DFT results

K3GaO3 (#12), strontium replacing potassium (6-fold site), on 1 of 12 sublattice sites | DFT (r2SCAN) (remark: doubtful: it includes the strain energy of another functional's geometry) | substitution energy E_sub: 0.0 eV
NbWSe4 (#187) | DFT (LDA) | density of states within about 0.4 eV of the Fermi energy: 0.420 states/eV per atom
ordered Cd0.5Zn0.5ClBr (#8) | PET-OMAD-S+D3(BJ) (machine-learned potential) | bulk modulus K: 27 GPa
ordered SnS1.75Se0.25 (#160), neutral antisite selenium on the tin sublattice (next to 6 S), 24-atom supercell, referenced to the pure elements | DFT-PBE | defect formation enthalpy ΔH_f: 2.1 eV
Mg6P3BrCl2 (#155) | GLLB-SC | average electron effective mass: 0.36 mₑ
ZrN (#194), neutral zirconium vacancy, in the nitrogen-rich limit, using a cell of 36 atoms | DFT (r2SCAN) | defect formation enthalpy ΔH_f: 0.3 eV
ordered Na0.5Li0.5NbO3 (#146) | DFT (LDA) | theoretical energy gap: 4.0 eV
hcp Cd | DFT-PBEsol | density of states within about 0.2 eV of the Fermi energy: 0.265 states/eV per atom
ordered In0.5Ga0.5N (#156), magnesium replacing gallium, on 1 of 9 sublattice sites | DFT-PBE (remark: doubtful) | total spin magnetic moment of the cell: 0.303 Bohr magnetons | largest on-site spin moment: 0.026 Bohr magnetons
ordered Ge0.75Si0.25 (#12), (100) surface plane, 19.5-Å-thick slab passivated with hydrogen | vdW-DF | theoretical smallest direct gap: 0.777 eV
GaSc3N4 (Pmmm), O substituting for N (site 1 of 3), 25% O | DFT-PBEsol | a-axis lattice constant: 3.109 Å | b: 4.446 Å | lattice constant c: 6.190 Å | average distance from the impurity site to the 6 nearest atoms: 2.230 Å | relative change in volume per atom: -1.089 %
Al3As2PO12 (#5) | DFT-PBEsol | average volume per atom: 14 Å³ per atom